At the DFT (PBEsol) level, Cs3TaS4 in I-42m, #121 shows an electron band mass of 0.86 m_e.